Relaxed structures from a DFT study of interstitial O near the interface of SiO2 on the polar faces of 4H-SiC (model 3)

They can include metastable forms and reference structures, such as a clean host or a free molecule. Learned potentials proposed many of the starting structures, and made any amorphous part.

A periodic cell (C91H8O63Si119, charge +2), relaxed in r2SCAN:
281
Lattice="11.0972 0 0 -0.4268 11.089 0 -0.2774 0.1456 26.3739" pbc="T T T"
C 4.13 4.495 0.589
C 3.277 7.485 0.58
C 0.043 0.051 0.737
C 8.035 0.786 0.66
C 5.034 1.524 0.684
C 1.964 2.182 0.738
C 10.133 3.01 0.715
C 7.142 3.764 0.662
C 1.159 5.22 0.73
C 6.316 6.708 0.747
C 5.512 9.644 0.665
C 9.301 5.966 0.782
C 0.337 8.172 0.778
C 8.512 8.982 0.809
C 2.42 10.409 0.832
Si 3.721 2.751 1.212
Si 2.871 5.738 1.244
Si 9.775 1.26 1.254
Si 6.743 2.027 1.288
Si 0.73 3.496 1.315
Si 8.853 4.241 1.303
Si 5.855 4.979 1.284
Si -0.101 6.455 1.348
Si 8.032 7.203 1.325
Si 5.015 7.94 1.283
Si 4.194 10.883 1.263
Si 2.032 8.656 1.358
Si 10.232 9.445 1.387
Si 7.176 10.183 1.353
Si 1.629 0.543 1.605
C 9.732 1.273 3.189
C 6.73 2.02 3.187
C 3.727 2.758 3.152
C 0.75 3.496 3.217
C 8.858 4.234 3.205
C 5.863 4.978 3.183
C 2.889 5.726 3.166
C -0.094 6.457 3.24
C 8.019 7.214 3.219
C 5.013 7.938 3.189
C 7.168 10.16 3.232
C 4.173 10.886 3.189
C 2.043 8.662 3.252
C 10.179 9.422 3.272
C 1.618 0.541 3.4
Si 6.304 0.296 3.829
Si 8.442 2.506 3.816
Si 5.44 3.253 3.798
Si 2.463 3.998 3.806
Si 10.568 4.733 3.839
Si 7.579 5.473 3.817
Si 4.587 6.212 3.811
Si 6.726 8.429 3.83
Si 3.747 9.166 3.842
Si 3.349 1.046 3.864
Si 0.313 1.79 3.885
Si 1.615 6.94 3.851
Si 9.728 7.692 3.858
Si 0.771 9.882 3.924
Si 8.882 10.65 3.852
C 6.304 0.292 5.734
C 8.439 2.509 5.728
C 5.446 3.253 5.713
C 2.466 3.995 5.724
C 10.573 4.736 5.744
C 7.58 5.472 5.726
C 4.591 6.212 5.722
C 6.725 8.424 5.737
C 3.334 1.042 5.763
C 0.322 1.783 5.776
C 1.615 6.945 5.755
C 9.721 7.689 5.761
C 3.745 9.168 5.75
C 0.765 9.894 5.805
C 8.872 10.643 5.756
Si 6.727 2.019 6.329
Si 3.745 2.77 6.349
Si 8.866 4.24 6.336
Si 5.87 4.98 6.328
Si 1.614 0.546 6.376
Si 9.714 1.28 6.363
Si 0.759 3.511 6.359
Si 2.892 5.716 6.355
Si -0.092 6.46 6.367
Si 8.01 7.196 6.351
Si 5.019 7.931 6.355
Si 2.045 8.664 6.389
Si 10.147 9.409 6.388
Si 7.159 10.146 6.351
Si 4.176 10.889 6.364
C 6.724 2.017 8.232
C 8.871 4.245 8.236
C 5.869 4.979 8.236
C 1.607 0.544 8.282
C 9.715 1.275 8.257
C 3.737 2.768 8.254
C 0.76 3.511 8.261
C 2.888 5.718 8.263
C -0.086 6.47 8.272
C 8.015 7.198 8.255
C 5.015 7.925 8.262
C 2.04 8.669 8.292
C 10.148 9.412 8.29
C 7.158 10.139 8.257
C 4.168 10.885 8.262
Si 8.005 0.779 8.848
Si 7.159 3.749 8.819
Si 10.992 0.048 8.901
Si 5.011 1.526 8.851
Si 2.03 2.274 8.877
Si 10.147 3.001 8.852
Si 4.161 4.49 8.868
Si 1.185 5.236 8.893
Si 9.306 5.976 8.864
Si 6.309 6.703 8.859
Si 3.309 7.434 8.908
Si 0.334 8.191 8.926
Si 8.447 8.917 8.898
Si 5.448 9.649 8.873
Si 2.461 10.396 8.898
C 10.144 2.991 10.747
C 7.164 3.748 10.712
C 7.995 0.77 10.752
C 5.001 1.527 10.763
C 2.014 2.275 10.795
C 4.158 4.487 10.796
C 1.182 5.238 10.808
C 9.324 5.981 10.767
C 6.319 6.702 10.771
C 3.3 7.428 10.832
C 8.456 8.914 10.823
C 5.444 9.639 10.772
C 2.458 10.402 10.806
C -0.54 11.143 10.823
C 0.339 8.207 10.86
Si 6.725 2.02 11.274
Si 8.886 4.248 11.29
Si 5.89 4.975 11.306
Si 1.6 0.544 11.418
Si 9.683 1.279 11.384
Si 3.713 2.758 11.361
Si 0.732 3.519 11.39
Si 8.037 7.179 11.401
Si 5.016 7.913 11.393
Si 7.148 10.129 11.386
Si 4.172 10.874 11.386
Si 2.872 5.706 11.47
Si -0.075 6.481 11.453
Si 2.051 8.694 11.485
Si 10.153 9.432 11.499
C 8.897 4.253 13.142
C 6.713 2.031 13.19
C 5.893 4.95 13.241
C 1.592 0.579 13.307
C 9.626 1.283 13.325
C 0.693 3.521 13.279
C 8.044 7.154 13.327
C 5.03 7.869 13.275
C 7.135 10.116 13.271
C 4.193 10.88 13.28
C 3.693 2.749 13.366
C 2.872 5.673 13.444
C -0.052 6.494 13.386
C 2.085 8.724 13.427
Si 5.412 3.234 13.524
C 10.158 9.465 13.472
Si 8.39 2.603 13.741
Si 6.313 0.304 13.825
Si 0.251 1.794 13.836
Si 7.626 5.404 13.817
Si 3.329 0.983 13.903
Si 10.535 4.777 13.893
Si 4.616 6.152 13.916
Si 6.734 8.363 13.854
Si 2.35 3.932 14.03
Si 9.737 7.702 14.015
Si 3.854 9.154 13.978
Si 8.781 10.643 14.005
Si 1.662 7.008 14.05
Si 0.807 9.988 14.072
O 6.475 0.56 15.423
O 0.067 1.883 15.442
O 7.972 3.217 15.424
O 3.411 0.865 15.524
C 7.731 4.457 15.541
O 10.181 4.859 15.524
O 4.882 5.923 15.508
H 9.684 7.653 15.495
O 6.711 8.218 15.475
O 4.25 9.149 15.601
O 8.475 10.674 15.632
O 2.051 3.621 15.651
O 1.819 7.213 15.678
O 1.024 10.248 15.708
Si 1.008 2.641 16.519
Si 5.562 8.733 16.513
Si 7.141 11.09 16.492
Si 2.409 0.166 16.603
H 7.518 4.769 16.567
Si 10.53 4.904 17.127
Si 4.711 6.038 17.114
Si 1.888 6.775 17.244
O 1.696 1.442 17.326
O 6.329 9.926 17.288
O 7.964 1.169 17.498
O 0.009 3.442 17.499
O 3.176 5.848 17.497
O 0.603 5.897 17.468
O 5.208 7.528 17.524
O 5.542 4.846 17.788
O 2.75 10.535 17.803
O 9.328 5.51 18.021
O 1.857 7.861 18.425
Si 7.639 1.665 18.987
O 7.076 3.182 18.969
Si 5.757 4.085 19.217
O 10.531 7.647 19.41
Si 2.61 10.533 19.43
Si 9.636 6.28 19.468
O 4.501 3.156 19.614
O 6.554 0.69 19.699
Si 0.927 8.227 19.729
O 9.03 1.63 19.804
O 1.179 9.837 19.823
O 3.865 9.619 19.907
O 3.087 0.944 20.044
O 8.185 6.688 20.012
O 6.005 5.216 20.332
O 10.43 5.158 20.337
O 5.885 7.864 20.512
Si 3.866 2.178 20.762
Si 6.783 6.556 20.805
Si 4.793 8.937 21.049
O 1.367 7.623 21.169
Si 6.299 0.603 21.317
Si 9.076 1.701 21.416
O 5.039 1.541 21.678
O 2.936 3.062 21.73
Si 10.375 4.503 21.823
O 5.605 10.158 21.757
O 9.429 3.201 21.857
O 10.144 0.657 22.01
O 7.62 1.247 21.993
O 3.815 8.145 22.048
O 2.816 5.706 22.085
Si 2.478 7.278 22.302
O 0.715 4.154 22.437
O 7.117 6.379 22.378
Si 2.317 4.26 22.616
O 9.668 5.605 22.746
O 8.74 9.631 23.25
Si 8.279 5.996 23.43
Si 9.51 11.046 23.446
O 2.015 7.597 23.857
O -0.117 10.999 24.111
O 2.731 4.183 24.195
O 8.668 7.273 24.321
Si 8.059 8.738 24.417
O 9.042 0.831 24.462
O 7.825 4.879 24.477
O 6.452 8.609 24.515
O 5.309 4.164 24.59
O 7.133 2.42 24.657
O 4.083 6.415 24.749
O 3.959 9.118 24.68
O 5.969 11.097 24.653
Si 3.17 7.737 25.043
Si 3.935 4.83 25.092
Si 7.6 0.986 25.178
Si 6.78 3.878 25.178
Si 5.389 9.672 25.178
Si 0.832 0.386 25.551
O 1.37 1.962 25.693
O 8.541 9.442 25.785
O 1.754 10.542 25.783
H 4.765 1.65 25.959
H 9.888 3.18 25.99
H 0.827 5.359 26.005
H 6.055 6.855 26.025
H 9.058 6.127 26.066
H 0.06 8.329 26.054

A periodic cell (C91H8O63Si119), relaxed in r2SCAN:
281
Lattice="11.0972 0 0 -0.4268 11.089 0 -0.2774 0.1456 26.3739" pbc="T T T"
C 4.123 4.502 0.598
C 3.273 7.488 0.577
C 0.039 0.057 0.737
C 8.03 0.794 0.661
C 5.028 1.53 0.686
C 1.959 2.189 0.739
C 10.129 3.017 0.715
C 7.133 3.768 0.667
C 1.154 5.226 0.732
C 6.312 6.713 0.746
C 5.507 9.65 0.663
C 9.298 5.971 0.781
C 0.333 8.178 0.778
C 8.509 8.989 0.809
C 2.416 10.415 0.83
Si 3.715 2.757 1.222
Si 9.771 1.268 1.26
Si 6.737 2.032 1.297
Si 0.726 3.503 1.321
Si 8.848 4.247 1.308
Si 5.849 4.987 1.293
Si 2.865 5.744 1.254
Si 8.029 7.209 1.328
Si 5.012 7.945 1.286
Si 4.189 10.889 1.269
Si -0.104 6.461 1.355
Si 2.029 8.661 1.36
Si 10.229 9.451 1.393
Si 7.172 10.189 1.357
Si 1.625 0.549 1.607
C 9.73 1.281 3.187
C 6.727 2.027 3.187
C 3.723 2.766 3.153
C 0.747 3.503 3.216
C 8.855 4.241 3.203
C 5.86 4.985 3.184
C 2.885 5.734 3.168
C -0.096 6.463 3.24
C 8.017 7.221 3.216
C 5.01 7.945 3.185
C 2.041 8.669 3.248
C 7.165 10.168 3.229
C 4.17 10.892 3.186
C 10.178 9.43 3.271
C 1.616 0.548 3.397
Si 6.301 0.304 3.835
Si 8.44 2.514 3.824
Si 5.437 3.261 3.808
Si 2.459 4.005 3.817
Si 10.565 4.74 3.848
Si 7.577 5.479 3.825
Si 4.584 6.219 3.82
Si 6.724 8.435 3.835
Si 3.744 9.172 3.847
Si 3.346 1.053 3.872
Si 0.312 1.798 3.893
Si 1.612 6.947 3.861
Si 9.727 7.699 3.866
Si 0.77 9.89 3.93
Si 8.881 10.658 3.858
C 6.302 0.301 5.728
C 8.438 2.517 5.724
C 5.443 3.261 5.71
C 2.463 4.004 5.725
C 10.573 4.743 5.745
C 7.579 5.479 5.724
C 4.589 6.22 5.72
C 6.724 8.431 5.731
C 3.743 9.177 5.745
C 3.333 1.052 5.761
C 0.323 1.792 5.774
C 1.614 6.953 5.756
C 9.722 7.698 5.758
C 0.767 9.905 5.802
C 8.872 10.653 5.751
Si 6.725 2.029 6.341
Si 8.864 4.247 6.349
Si 5.868 4.987 6.342
Si 1.616 0.557 6.39
Si 9.716 1.291 6.373
Si 3.744 2.78 6.363
Si 0.757 3.518 6.378
Si 2.891 5.723 6.37
Si -0.094 6.467 6.38
Si 8.01 7.203 6.36
Si 5.017 7.939 6.362
Si 2.045 8.673 6.399
Si 10.149 9.42 6.393
Si 7.157 10.155 6.352
Si 4.174 10.898 6.371
C 6.722 2.028 8.226
C 3.737 2.78 8.249
C 8.87 4.252 8.233
C 5.867 4.987 8.232
C 8.017 7.206 8.248
C 7.157 10.149 8.236
C 1.613 0.559 8.282
C 9.721 1.289 8.251
C 0.76 3.518 8.27
C 2.89 5.724 8.266
C -0.087 6.476 8.273
C 5.014 7.934 8.253
C 2.04 8.677 8.289
C 10.155 9.425 8.278
C 4.166 10.894 8.253
Si 8.01 0.789 8.846
Si 7.158 3.761 8.841
Si 10.998 0.062 8.909
Si 5.005 1.538 8.863
Si 2.041 2.287 8.908
Si 10.143 3.015 8.878
Si 4.165 4.495 8.897
Si 1.186 5.242 8.91
Si 9.304 5.976 8.879
Si 6.307 6.71 8.867
Si 3.31 7.441 8.917
Si 0.333 8.199 8.933
Si 8.45 8.934 8.886
Si 5.448 9.659 8.873
Si 2.462 10.404 8.907
C 8.004 0.78 10.714
C 4.993 1.534 10.745
C 7.161 3.761 10.712
C -0.101 0.071 10.813
C 2.04 2.294 10.813
C 10.137 3.011 10.769
C 4.164 4.496 10.806
C 1.182 5.246 10.811
C 9.318 5.98 10.77
C 6.318 6.71 10.75
C 3.3 7.435 10.828
C 8.466 8.941 10.78
C 5.446 9.65 10.76
C 2.458 10.407 10.804
C 0.338 8.211 10.855
Si 6.72 2.024 11.272
Si 1.611 0.564 11.427
Si 9.677 1.289 11.396
Si 0.738 3.523 11.411
Si 8.861 4.254 11.362
Si 5.894 4.981 11.367
Si 8.036 7.211 11.365
Si 5.023 7.917 11.387
Si 7.159 10.152 11.362
Si 4.175 10.891 11.384
Si 3.754 2.777 11.455
Si 2.877 5.707 11.483
Si -0.084 6.48 11.461
Si 2.051 8.697 11.489
Si 10.157 9.451 11.488
C 6.713 1.998 13.074
C 8.851 4.274 13.233
C 5.915 4.978 13.229
C 8.056 7.232 13.226
C 7.145 10.136 13.238
C 1.612 0.593 13.313
C 9.64 1.286 13.302
C 0.702 3.527 13.29
C 5.031 7.878 13.261
C 4.194 10.882 13.272
C 3.77 2.775 13.415
C 2.871 5.679 13.445
C -0.066 6.49 13.381
C 2.083 8.721 13.428
C 10.171 9.481 13.454
Si 6.326 0.334 13.77
Si 0.248 1.799 13.831
Si 8.314 2.566 13.819
Si 7.602 5.534 13.849
Si 6.744 8.391 13.803
Si 3.359 1.02 13.911
Si 5.595 3.239 13.889
Si 10.512 4.765 13.919
Si 4.638 6.137 13.907
Si 2.382 3.916 14.042
Si 1.647 6.996 14.045
Si 9.72 7.718 13.972
Si 3.857 9.158 13.962
Si 8.789 10.664 13.978
Si 0.815 10 14.06
H 7.622 5.616 15.316
O 6.466 0.539 15.392
O 0.078 1.869 15.443
C 7.098 3.134 15.364
O 6.714 8.249 15.426
O 3.428 0.84 15.535
O 10.262 4.825 15.546
O 4.811 5.925 15.517
H 9.63 7.657 15.451
O 4.231 9.131 15.593
O 8.476 10.68 15.612
O 2.051 3.623 15.673
O 1.744 7.183 15.685
O 1.02 10.242 15.707
Si 1.005 2.639 16.52
O 7.254 3.44 16.485
Si 5.565 8.721 16.473
Si 7.133 11.076 16.46
Si 2.407 0.161 16.595
Si 10.514 4.866 17.139
Si 4.7 6.041 17.119
Si 1.845 6.757 17.247
O 1.699 1.435 17.328
O 6.32 9.915 17.263
O 7.938 1.119 17.521
O 0.004 3.406 17.531
O 0.591 5.853 17.55
O 3.163 5.893 17.531
O 5.232 7.528 17.506
O 2.725 10.528 17.819
O 5.479 4.878 17.887
O 9.318 5.477 18.047
O 1.797 7.877 18.41
Si 7.596 1.626 18.996
O 7.002 3.121 19.124
Si 5.711 4.08 19.267
O 10.491 7.639 19.445
Si 2.575 10.519 19.435
Si 9.618 6.253 19.466
O 6.537 0.613 19.714
O 4.43 3.169 19.667
Si 0.892 8.219 19.725
O 8.997 1.59 19.809
O 1.143 9.83 19.845
O 3.821 9.597 19.933
O 8.166 6.652 20.03
O 3.057 0.921 20.079
O 5.979 5.185 20.419
O 10.419 5.158 20.375
O 5.871 7.852 20.508
Si 3.835 2.158 20.791
Si 6.764 6.54 20.814
Si 4.769 8.909 21.05
O 1.353 7.616 21.168
Si 6.275 0.565 21.324
Si 9.041 1.685 21.412
O 5.026 1.518 21.688
O 2.908 3.01 21.8
Si 10.341 4.479 21.84
O 5.564 10.127 21.786
O 9.376 3.189 21.856
O 10.138 0.672 22.018
O 7.601 1.199 22.009
O 2.76 5.671 22.096
O 3.812 8.088 22.051
Si 2.455 7.252 22.298
O 7.11 6.421 22.397
O 0.673 4.103 22.468
Si 2.275 4.227 22.645
O 9.647 5.568 22.791
O 8.738 9.64 23.252
Si 8.261 6.01 23.443
Si 9.506 11.057 23.447
O 2.008 7.587 23.86
O -0.121 11.006 24.113
O 2.694 4.187 24.226
O 8.681 7.286 24.325
Si 8.061 8.746 24.419
O 9.04 0.834 24.471
O 7.767 4.921 24.501
O 6.455 8.618 24.52
O 5.276 4.129 24.601
O 7.147 2.434 24.655
O 4.08 6.406 24.748
O 3.961 9.112 24.674
O 5.964 11.106 24.657
Si 3.168 7.731 25.04
Si 3.916 4.824 25.105
Si 7.596 0.995 25.182
Si 6.757 3.88 25.188
Si 5.386 9.677 25.181
Si 0.827 0.392 25.556
O 1.365 1.967 25.692
O 8.54 9.452 25.785
O 1.751 10.549 25.779
H 4.758 1.659 25.961
H 9.885 3.187 25.99
H 0.824 5.367 26.006
H 6.053 6.856 26.025
H 9.058 6.132 26.067
H 0.054 8.334 26.054

A periodic cell (C91H8O63Si119, charge -2), relaxed in r2SCAN:
281
Lattice="11.0972 0 0 -0.4268 11.089 0 -0.2774 0.1456 26.3739" pbc="T T T"
C 4.113 4.506 0.588
C 3.261 7.493 0.569
C 0.026 0.059 0.731
C 8.018 0.796 0.659
C 5.015 1.535 0.684
C 1.948 2.195 0.727
C 10.118 3.02 0.711
C 7.119 3.775 0.664
C 1.144 5.23 0.725
C 6.301 6.719 0.74
C 5.496 9.651 0.659
C 9.286 5.974 0.778
C 0.32 8.182 0.776
C 8.497 8.993 0.807
C 2.403 10.42 0.824
Si 3.699 2.764 1.216
Si 9.761 1.272 1.266
Si 6.725 2.033 1.305
Si 0.718 3.506 1.324
Si 8.838 4.248 1.313
Si 5.834 4.997 1.295
Si 2.857 5.747 1.257
Si 8.016 7.213 1.328
Si 5 7.946 1.292
Si 4.18 10.892 1.274
Si -0.114 6.463 1.357
Si 2.02 8.665 1.361
Si 10.216 9.455 1.396
Si 7.16 10.193 1.363
Si 1.613 0.558 1.604
C 3.716 2.769 3.144
C 9.724 1.283 3.188
C 6.721 2.029 3.185
C 0.741 3.504 3.214
C 8.848 4.242 3.199
C 5.852 4.986 3.18
C 2.878 5.737 3.165
C -0.103 6.465 3.235
C 8.01 7.222 3.212
C 5.005 7.947 3.187
C 2.035 8.67 3.242
C 7.159 10.169 3.231
C 4.164 10.894 3.181
C 10.171 9.432 3.267
C 1.611 0.552 3.392
Si 6.294 0.308 3.835
Si 8.434 2.516 3.824
Si 5.435 3.257 3.811
Si 2.455 4.007 3.81
Si 10.56 4.741 3.846
Si 7.573 5.477 3.827
Si 4.58 6.221 3.816
Si 6.72 8.438 3.837
Si 3.74 9.176 3.845
Si 3.349 1.055 3.873
Si 0.307 1.8 3.891
Si 1.607 6.949 3.857
Si 9.722 7.699 3.866
Si 0.768 9.891 3.929
Si 8.874 10.66 3.859
C 6.311 0.299 5.729
C 8.446 2.515 5.723
C 5.452 3.26 5.709
C 2.473 4.001 5.718
C 10.579 4.741 5.74
C 7.587 5.48 5.721
C 4.597 6.219 5.716
C 6.732 8.43 5.731
C 3.75 9.177 5.743
C 3.34 1.049 5.756
C 0.33 1.789 5.772
C 1.62 6.953 5.75
C 9.727 7.697 5.755
C 0.771 9.903 5.797
C 8.879 10.651 5.751
Si 6.731 2.028 6.346
Si 5.876 4.985 6.342
Si 1.624 0.553 6.39
Si 9.72 1.289 6.376
Si 3.753 2.776 6.362
Si 0.766 3.518 6.373
Si 8.869 4.247 6.351
Si 2.896 5.722 6.365
Si -0.089 6.466 6.38
Si 8.016 7.202 6.362
Si 5.023 7.939 6.362
Si 2.05 8.673 6.398
Si 10.154 9.416 6.395
Si 7.163 10.154 6.361
Si 4.181 10.899 6.376
C 6.724 2.026 8.229
C 3.738 2.775 8.248
C 8.871 4.251 8.233
C 5.867 4.989 8.23
C 8.017 7.207 8.247
C 7.16 10.147 8.247
C 1.614 0.554 8.279
C 9.719 1.284 8.253
C 0.764 3.517 8.261
C 2.888 5.726 8.257
C -0.088 6.477 8.271
C 5.014 7.937 8.251
C 2.042 8.677 8.288
C 10.153 9.421 8.282
C 4.17 10.898 8.26
Si 7.156 3.759 8.843
Si 10.999 0.058 8.913
Si 8.007 0.788 8.862
Si 5.012 1.543 8.88
Si 2.039 2.283 8.91
Si 10.149 3.011 8.872
Si 4.158 4.494 8.891
Si 1.185 5.241 8.904
Si 9.3 5.98 8.882
Si 6.309 6.714 8.87
Si 3.311 7.44 8.917
Si 0.334 8.198 8.933
Si 8.45 8.926 8.909
Si 5.45 9.661 8.879
Si 2.465 10.405 8.907
C 7.998 0.781 10.736
C 7.153 3.766 10.71
C 6.311 6.719 10.746
C -0.102 0.06 10.814
C 5.003 1.545 10.77
C 2.038 2.288 10.806
C 10.143 3.005 10.751
C 4.145 4.497 10.785
C 1.175 5.245 10.803
C 9.31 5.984 10.768
C 3.298 7.438 10.826
C 8.46 8.92 10.809
C 5.444 9.655 10.764
C 2.46 10.409 10.803
C 0.336 8.213 10.854
Si 6.729 2.043 11.328
Si 8.865 4.25 11.341
Si 5.87 4.994 11.337
Si 1.611 0.563 11.423
Si 9.686 1.283 11.39
Si 0.74 3.517 11.402
Si 8.015 7.179 11.424
Si 5.025 7.923 11.392
Si 7.158 10.146 11.382
Si 4.179 10.899 11.392
Si 3.75 2.788 11.467
Si 2.872 5.704 11.476
Si -0.091 6.479 11.453
Si 2.051 8.699 11.485
Si 10.149 9.442 11.497
C 5.855 5.003 13.147
C 6.756 2.033 13.155
C 8.886 4.24 13.175
C 1.627 0.582 13.31
C 9.674 1.259 13.293
C 0.713 3.522 13.284
C 8.028 7.135 13.323
C 5.026 7.896 13.267
C 7.146 10.123 13.257
C 4.202 10.895 13.276
C 3.784 2.788 13.419
C 2.859 5.685 13.441
C -0.068 6.489 13.365
C 2.085 8.722 13.429
C 10.165 9.453 13.47
Si 6.332 0.349 13.787
Si 0.272 1.788 13.812
Si 8.421 2.554 13.783
Si 6.746 8.362 13.818
Si 3.374 1.037 13.905
Si 10.515 4.764 13.883
Si 7.537 5.304 13.936
Si 4.627 6.154 13.862
Si 5.64 3.322 13.955
Si 2.393 3.916 14.024
Si 1.636 6.994 14.025
Si 9.707 7.678 13.998
Si 3.86 9.172 13.961
Si 8.793 10.65 13.977
Si 0.813 9.991 14.055
C 7.058 3.876 15.294
O 6.415 0.487 15.416
O 0.108 1.849 15.429
O 8.095 2.897 15.388
O 3.421 0.856 15.537
O 10.313 4.869 15.523
O 4.825 5.962 15.489
H 9.683 7.637 15.482
O 6.705 8.258 15.453
O 4.22 9.144 15.605
O 8.473 10.697 15.617
O 2.057 3.631 15.672
O 1.709 7.175 15.679
O 1.019 10.24 15.71
H 6.771 4.162 16.296
Si 1.013 2.64 16.5
Si 5.559 8.75 16.481
Si 7.123 11.09 16.451
Si 2.4 0.171 16.579
Si 10.525 4.866 17.109
Si 4.684 6.077 17.079
Si 1.828 6.757 17.232
O 1.698 1.441 17.334
O 6.333 9.923 17.293
O 7.926 1.132 17.519
O 0.002 3.405 17.51
O 3.156 5.904 17.512
O 5.21 7.551 17.515
O 0.59 5.847 17.592
O 5.464 4.897 17.846
O 2.72 10.537 17.811
O 9.316 5.469 18.022
O 1.794 7.883 18.399
Si 7.581 1.66 18.97
O 7 3.169 18.987
Si 5.702 4.1 19.222
Si 9.619 6.25 19.436
O 10.489 7.64 19.44
Si 2.569 10.528 19.418
O 6.504 0.688 19.715
O 4.448 3.17 19.654
Si 0.892 8.222 19.711
O 8.964 1.643 19.816
O 1.141 9.835 19.84
O 3.818 9.611 19.922
O 8.165 6.658 20.002
O 3.052 0.93 20.07
O 5.982 5.194 20.381
O 10.402 5.154 20.362
O 5.873 7.862 20.5
Si 3.826 2.17 20.777
Si 6.767 6.546 20.791
Si 4.769 8.923 21.035
O 1.354 7.623 21.158
Si 6.256 0.596 21.324
Si 9.021 1.706 21.419
O 4.997 1.53 21.701
O 2.89 3.036 21.762
Si 10.335 4.497 21.835
O 5.568 10.147 21.758
O 9.376 3.202 21.876
O 10.106 0.672 22.008
O 7.576 1.234 22.011
O 3.812 8.104 22.035
O 2.766 5.688 22.08
Si 2.456 7.268 22.293
O 7.106 6.41 22.371
O 0.672 4.132 22.456
Si 2.276 4.247 22.633
O 9.642 5.594 22.777
O 8.721 9.643 23.245
Si 8.248 6.011 23.436
Si 9.485 11.062 23.448
O 2.002 7.602 23.846
O -0.141 11.017 24.105
O 2.698 4.191 24.206
O 8.654 7.292 24.311
Si 8.038 8.754 24.419
O 9.011 0.843 24.455
O 7.763 4.906 24.476
O 6.433 8.625 24.501
O 5.272 4.147 24.583
O 5.947 11.109 24.647
O 7.123 2.436 24.652
O 4.059 6.412 24.73
O 3.948 9.118 24.661
Si 3.156 7.74 25.047
Si 3.911 4.831 25.107
Si 7.574 1 25.191
Si 6.744 3.884 25.194
Si 5.369 9.682 25.187
Si 0.809 0.396 25.558
O 1.34 1.973 25.675
O 8.518 9.461 25.777
O 1.736 10.556 25.767
H 4.746 1.661 25.959
H 9.874 3.188 25.987
H 0.81 5.372 26
H 6.043 6.862 26.02
H 9.048 6.131 26.065
H 0.041 8.341 26.052
